| formula | symmetry | system | theory | remark | result |
|---|---|---|---|---|---|
| amorphous oxide with a metal composition of In:Ga:Zn = 1:3:2 | - | O atom (bonded to 2 Ga and 1 Zn; 3.84 Å from the defect) at interstitial H (charge -1; as H on metal; nearest metals In at 1.8 Å, Zn at 2.0 Å, In at 2.8 Å, Ga at 2.9 Å and Zn at 3.2 Å) | r2SCAN | such values missed their lab check; a learned potential made the glass; usually not the lowest form at this charge | ¹⁷O quadrupole coupling constant (C_Q) -2.71 MHz; η$_{Q}$ 0.51 |
| amorphous oxide with a metal composition of In:Ga:Zn = 4:2:3 | - | O atom (bonded to 1 In, 1 Ga and 2 Zn; 3.48 Å from the defect) at interstitial H (charge -1; as a hydroxyl; nearest metals In at 2.3 Å, Zn at 2.5 Å, In at 2.6 Å, Zn at 2.8 Å and In at 2.9 Å) | r2SCAN | such values missed their lab check; a learned potential made the glass; metals trap two of the electrons, and in HSE06 such forms are almost never as stable as charge +1; includes a lasting rearrangement of the glass | ¹⁷O quadrupole coupling constant (C_Q) -2.15 MHz; η$_{Q}$ 0.67 |
| bare Cu(111) | - | surface Cu atom (bonded to 9 Cu, and to I of the adsorbate; level with the adsorbate-free surface's top heavy atom; one of 5 alike) beside reacted SiH2I2 (split into H2ISi (on Cu) and I (on Cu)), coverage 1.14 per nm² | r2SCAN on r2SCAN+rVV10 geometries | other products may be lower | Bader charge on Cu in the ground state 0.06 e; QTAIM charge of Cu in the presence of the core hole, including the hole's charge 0.56 e; max–min spread in initial-state Cu 2p3/2 chemical shifts among like atoms 0.17 eV |
| clean w-ZnO(10$\bar{1}$0) | - | reaction Zn* + 2 HCl(g) + pyridine(g) → Zn vacancy holding 2 H + ZnCl2(py)(g) (py = pyridine) at a top Zn atom (originally bonded to 3 O), 1.34 nm^2 surface supercell | RPBE//r2SCAN+rVV10 | not checked against measurements | overall reaction energy, normalised to the number of atoms removed -2.33 eV |
| non-crystalline Ga$_{2}$O$_{3}$ | - | O atom (bonded to 3 Ga; 1.43 Å from the defect) at an O vacancy (charge +2; the missing O was bonded to 3 Ga; nearest metals Ga at 1.9 Å, Ga at 2.1 Å, Ga at 2.3 Å, Ga at 3.0 Å and Ga at 3.1 Å) | HSE06 on r2SCAN geometries | such values missed their lab check; a learned potential made the glass; includes a lasting rearrangement of the glass | ¹⁷O quadrupole coupling constant (C_Q) 6.53 MHz |
| amorphous oxide with a metal composition of In:Ga:Zn = 2:3:1 | - | O atom (neighbours Ga at 1.88 Å (which has 4 O), Zn at 2.12 Å (4 O), In at 2.19 Å (5 O), In at 2.25 Å (4 O); 3.18 Å from the defect) at an O vacancy (charge +1; the missing O was bonded to 2 In and 1 Ga; nearest metals In at 2.3 Å, In at 2.4 Å, Ga at 2.9 Å, In at 3.0 Å and Zn at 3.4 Å) | LAK on r2SCAN geometries | not checked against measurements; a learned potential made the glass; it may ionize in a larger cell; this form is never the stable one in HSE06 | Fermi contact coupling A$_{iso}$ of ¹⁷O -101 MHz; smallest-magnitude ¹⁷O A-tensor principal component -90.0 MHz; oxygen-17 principal hyperfine parameter A of intermediate magnitude -91.0 MHz; oxygen-17 principal hyperfine parameter A of largest magnitude -122 MHz |
| the reaction WH2Cp2* → WHCp2* + H* on W(110) | - | - | harmonic transition-state theory on RPBE//rev-vdW-DF2 | the barrier may be far too high, as the path may not begin at the reactant's lowest pose; it probably has a faster way to split | log10 of the forward rate coefficient in s⁻¹ at 200 °C 9.1; log10 of the forward rate coefficient in s⁻¹ at 300 °C 9.8; log10 of the forward rate coefficient in s⁻¹ at 400 °C 10.4; base-10 logarithm of the per-site reverse rate constant in s⁻¹ at 300 °C and unit coverages 7.0; log10 of the fraction of gas-phase collisions with the surface that lead to reaction at 300 °C 0.0 |
| gaseous B(SiH3)2 | - | name: bis(silyl)boron | B2GP-PLYP-D3(BJ)//ωB97X-D3(BJ) | not checked against measurements | ionisation energy (vertical) 7.52 eV; adiabatic IE 7.21 eV; electron affinity (vertical) 1.13 eV; AEA 1.50 eV; vertical detachment energy (VDE) of the anion 1.77 eV |
| bixbyite indium oxide | Ia$\bar{3}$ | N interstitial (N$_{i}$), charge 0, spin 1/2, about C1 symmetry, nucleus: In with 5 O at 2.11 to 2.21 Å and 1 N at 2.40 Å, 2.4 Å from the atom with the most spin | PBEsol on HSE06 geometries | the isotropic part lacks core polarization | Fermi contact hyperfine parameter a of ¹¹⁵In 320 MHz; anisotropic ¹¹⁵In hyperfine interaction constant b (A∥ = a + 2b) 19.9 MHz |
| unsupported (111) nanosheet comprising 8 cationic layers of m-HfO$_{2}$ (P21/c) | - | each face losing 4 O per 49 Å² and gaining 2 F for every O lost | r2SCAN+rVV10 | not checked against measurements | average cation Bader charge in cation layer 1 from the surface (averaged over both surfaces) 2.73 e; average cation Bader charge in cation layer 2 from the surface (averaged over both surfaces) 2.65 e; average cation Bader charge in cation layer 3 from the surface (averaged over both surfaces) 2.65 e; average cation Bader charge in cation layer 4 from the surface (averaged over both surfaces) 2.65 e |
| MFM capacitor at V = 0 (film: Pca21 Hf$_{0.5}$Zr$_{0.5}$O$_{2}$ (001), both electrodes: TiN (111) with Ti termination) | - | 8 cation planes thick, ordered alloy, rock-salt TiN strained to fit the film, abrupt single-domain model, polarization counted from cubic fluorite, with 1/2 O removed for each outermost cation at its top interface | RPBE on r2SCAN+rVV10 geometries | not checked against measurements | change in mean electron barrier of both interfaces on polarization reversal (P$_{up}$ − P$_{down}$) -0.03 eV; energy of the up-polarized state relative to the down-polarized state -0.02 J/m^2 |
| acid hydrolysis of the Si–N bond of Si(NH$_{2}$)$_{2}$-NH in the Si(NH$_{2}$)$_{2}$NH(SiH$_{2}$NH)$_{2}$ ring (silicon nitride cluster model) with H$_{3}$O⁺ in aqueous solution | - | associative pathway, 3 additional explicit waters, etchant concentration 1 mol/L | ωB97M-V/C-PCM//B3LYP-D4 | this method missed its lab check | Gibbs free energy of the third intermediate (adduct) relative to the separated reactants at 25 °C -55.4 kJ/mol; Gibbs free energy change from the separated reactants to the fourth intermediate (an adduct) at 25 °C 12.4 kJ/mol; Gibbs energy change from the separated reactants to the fifth intermediate (adduct) at 25 °C -2.0 kJ/mol; ΔG‡ of the Si-N bond-breaking transition state TS6 with respect to the separated reactants at 25 °C -1.9 kJ/mol; G$_{rel}$ of the product complex (25 °C, reference: infinitely separated reactants) -112.7 kJ/mol |